Simulation summary

[PET-OMat-S+D3(BJ) (machine-learned potential)] Zn10S6Te3Se [P1]: mean atomic volume = 22.1 A^3/atom